## tetragonal La2O2Te (lanthanum oxytelluride) [I4/mmm], Te(i) center
HSE results
(+2/+1) charge transition level above the VBM: 0.65 eV
(+2/+1) charge transition level below the CBM: 2.12 eV
(+1/0) charge transition level above the VBM: 0.66 eV
(+1/0) charge transition level below the CBM: 2.11 eV

## Sc2RuAu [P4/mmm], (100) surface, ending in half a plane of RuAu over 2 Sc
r²SCAN results
direction-averaged surface stress (tensile positive): 0.7 N/m

## cubic boron arsenide, H(i)-C(As) pair
r²SCAN results
(0/-1) charge transition level above the VBM: 0.85 eV

## Gd2Co7-type La2Ni7, (01-12) surface plane, Ni termination above 2 Ni and, on the other side, LaNi2 termination above 2 Ni
r²SCAN results
γ_avg: 1.62 J m-2
mean tensile surface stress τ (in-plane average): 2.1 N/m

## tetragonal Ti4TaC5 [I4/m], (001) surface plane, Ti4TaC5 termination above Ti4TaC5
r²SCAN results
direction-averaged surface stress (tensile positive): 3.6 N/m

## hexagonal Zr5CoSb3 [P6_3/mcm], (10-10) surface plane, Sb termination above Zr
r²SCAN results
surface relaxation Δz of the outer Sb atoms (relative to the slab center, outward positive): 0.14 Å

## orthorhombic Cd2ZnSe3 [Imm2], (010) surface plane, CdSe termination above ZnSe, from the bulk band edges
r²SCAN+rVV10 results
electron affinity: 4.77 eV

## orthorhombic Ca2MnGaO5 [Ima2]
r²SCAN results
magnetisation μ_0M: 0.42 T
spin polarization at the Fermi level: 100 %